Crystal & Symmetry & Functional & Remark & Result \\
\hline
Ba$_{7}$RhAu$_{4}$ & Cm & DFT (r2SCAN) & - & rigidity modulus 9.6 GPa; elastic modulus 25.4 GPa; transverse contraction ratio 0.32; density 6.58 g/cm3; bulk modulus 23.7 GPa; universal anisotropic index 0.53 \\
Sc$_{6}$NiIn$_{2}$ & P$\bar{6}$2m & DFT (r2SCAN) & - & logarithmic derivative of the magnetic moment with respect to volume -0.15; bulk modulus 72.4 GPa \\
Cu$_{2}$AgAu$_{6}$ & C2/m & DFT (r2SCAN) & - & ΔE$_{f}$ 0.0 eV atom⁻¹ \\
Mg4RhIrGe2 & P-6m2 & DFT (r2SCAN) & - & intensity reflection coefficient at 450 nm 50 %; intensity reflection coefficient at 550 nm 54 %; intensity reflection coefficient at 633 nm 52 %; intensity reflection coefficient at 650 nm 51 % \\
Ta$_{3}$GaB$_{2}$ & P6$_{3}$/mmc & DFT (r2SCAN) & - & unscreened Drude plasma frequency ħω_p 3.37 eV; unscreened plasma energy (minimum over polarisation directions) 3.27 eV; lowest plasmon energy 20.91 eV; solar absorptance of an opaque sample 47 %; T$_{vis}$ of a 10 nm film 23 %; hyperbolic spectral bandwidth Δ(ħω) 0.00 eV \\
KTi(SO4)2·H2O & P21/m, #11 & r2SCAN+U & - & electron effective mass m* 4.10 m_e \\
SrMn2F6 & P-31m & r2SCAN+U & - & bulk/shear modulus ratio 2.89; v$_{l}$ 5.08 km s⁻¹; v$_{t}$ 2.47 km s⁻¹; average acoustic velocity 2.78 km s⁻¹; Debye temperature 333 K; minimum lattice thermal conductivity κ$_{min}$ 0.91 W/m-K \\
CaTi$_{4}$Te$_{8}$ & R$\bar{3}$m & r2SCAN+rVV10 & - & net magnetic moment μ 0.0 μB per atom \\
C13H18N2O3Sn & P-1 & hybrid DFT (HSE06) & - & calculated minimum direct energy gap 3.04 eV; calculated band gap including spin-orbit coupling 3.03 eV; calculated minimum direct band gap with spin-orbit coupling 3.04 eV \\
ScTi$_{2}$N & Cmmm & DFT (r2SCAN) & - & intensity reflection coefficient at 450 nm 42 %; intensity reflection coefficient at 550 nm 54 %; intensity reflection coefficient at 633 nm 58 %; intensity reflection coefficient at 650 nm 58 % \\
Ba2Pd6Sb & C2/m & DFT (r2SCAN) & - & minimum Pd–Sb interatomic distance 2.69 Å; minimum Ba–Pd interatomic distance 3.08 Å \\
Hf$_{2}$TiAl$_{3}$ & P6$_{3}$/mmc & DFT (r2SCAN) & - & V$_{zz}$ at the Hf nucleus 9.56 ×10²¹ V/m²; asymmetry parameter of the electric field gradient at Hf 0.00; size of the Hf NMR quadrupolar coupling C$_{Q}$ 779 MHz; max. NQR freq. (Hf) 167 MHz; V$_{zz}$ at the Ti nucleus 3.48 ×10²¹ V/m²; asymmetry parameter of the electric field gradient at Ti 0.00 \\
Sr$_{2}$Pt$_{2}$Zn$_{3}$ & C2/m & DFT (r2SCAN) & - & Sr 4d PDOS at E$_{F}$ (states/eV/Sr atom) 0.52; Pt 5d PDOS at E$_{F}$ (states/eV/Pt atom) 0.17; Zn 3d PDOS at E$_{F}$ (states/eV/Zn atom) 0.008 \\
ZrV6Ge6 & P6/mmm & DFT (r2SCAN) & - & bulk modulus K 162 GPa \\
Ta$_{5}$Ru & P4/mmm & DFT (r2SCAN) & - & L* value 80; CIE a* 1; CIELAB yellow-blue coordinate b* 4; chroma C* 4 \\
C49 HfSi2 & Cmcm & DFT (r2SCAN) & - & mean Bader effective charge Q$_{B}$ of Hf 1.45 e; mean Bader effective charge Q$_{B}$ of Si -0.73 e \\
Cr2RuSe4 & P-1 & DFT (r2SCAN) & - & atomic volume 21 Å³ per atom \\
Na$_{3}$PaSe$_{4}$ & Cmmm & r2SCAN+rVV10 shifted to the HSE06 gap & - & static refractive index n(0) 2.36; ion-clamped dielectric constant 5.57; index of refraction at 589 nm 2.60; zero-frequency electronic birefringence Δn(0) 0.264; birefringence at a wavelength of 589 nm 0.355; direct absorption onset at α = 1 μm⁻¹ 2.48 eV \\
RbY2AgSe4 & Cmcm & r2SCAN+rVV10 & - & ΔE$_{f}$ -1.7 eV atom⁻¹ \\
ScNbFeRu & P4mm & DFT (r2SCAN) & - & ΔE$_{f}$ -0.3 eV atom⁻¹ \\
Ca$_{3}$AgO$_{4}$ & Pm$\bar{3}$m & DFT (r2SCAN) & - & bare plasma frequency ω$_{pl}$ 3.28 eV; Fermi velocity v$_{F}$ (rms) 5.81 ×10⁵ m/s; ρ·λ 26.7 ×10⁻¹⁶ Ω m² \\
AgHgSF & Pmma & DFT (r2SCAN) & - & atomic volume 22 Å³ per atom \\
ZrTi$_{2}$Pt$_{9}$ & P4/mmm & DFT (r2SCAN) & metallic, and in good metals electrons carry most of the heat & bulk/shear modulus ratio 2.16; v$_{l}$ 4.85 km s⁻¹; v$_{t}$ 2.59 km s⁻¹; average acoustic velocity 2.89 km s⁻¹; Debye temperature 346 K; minimum lattice thermal conductivity κ$_{min}$ 0.90 W/m-K \\
TiRhAu & Imm2 & DFT (r2SCAN) & - & L* value 79; CIE a* -2; CIELAB yellow-blue coordinate b* -3; chroma C* 3 \\
TbTmS4 & Cm & DFT (r2SCAN) & - & electron effective mass m* 0.44 m_e \\
Cs$_{2}$LiCrS$_{4}$ & Fddd & r2SCAN+rVV10 & - & net magnetic moment μ 0.1 μB per atom \\
NbVO$_{4}$ & I4$_{1}$/a & r2SCAN+U & - & convex hull distance ΔE$_{hull}$ 86 meV per atom; density 5.69 g/cm3 \\
Ca$_{2}$Mn$_{2}$O$_{7}$ & P$\bar{1}$ & r2SCAN+U & - & m$_{e}$* at 17° from the (100) plane normal 5.4 m_e; m$_{e}$* (16° from [001]) 14 m_e \\
K2CuNbSe4 & Fddd & r2SCAN+rVV10 & - & elastic constant C$_{44}$ 4.5 GPa; elastic constant C$_{55}$ 6.3 GPa; elastic constant C$_{66}$ 13.3 GPa \\
LaCu$_{2}$Zn$_{3}$ & P6/mmm & DFT (r2SCAN) & - & mean Bader effective charge Q$_{B}$ of La 1.40 e; mean Bader effective charge Q$_{B}$ of Cu -0.40 e; mean Bader effective charge Q$_{B}$ of Zn -0.20 e \\
CuSnTeO$_{6}$ & C2/c & r2SCAN+U & - & ΔE$_{f}$ -1.3 eV atom⁻¹ \\
TiRh$_{2}$Cu & P4/mmm & DFT (r2SCAN) & - & V$_{zz}$ at the Ti nucleus -0.95 ×10²¹ V/m²; asymmetry parameter of the electric field gradient at Ti 0.00; size of the Ti NMR quadrupolar coupling C$_{Q}$ 5.65 MHz; max. NQR freq. (Ti) 1.21 MHz; V$_{zz}$ at the Rh nucleus -7.05 ×10²¹ V/m²; asymmetry parameter of the electric field gradient at Rh 0.00 \\